DFT results

r2SCAN predicts that a N substitutional on O complexed with a N substitutional on O in o-HfO2 (Pca21, #29) (charge +1, at a 3-fold site of O, C1 symmetry, atom: the other of the defect's two N, with 1 N, 4 Hf and 2 O as neighbours) has a single-atom (Einstein) wavenumber (stiffest axis, with all other atoms held) of 821 cm-1, a single-atom (Einstein) wavenumber (middle axis, with all other atoms held) of 542 cm-1 and a single-atom (Einstein) wavenumber (softest axis, with all other atoms held) of 421 cm-1.